Rb<sub>2</sub>MgHF<sub>3</sub> in #71, (100)-oriented surface, 10.1 Å thick layer | MS0 | electron affinity: 0.64 eV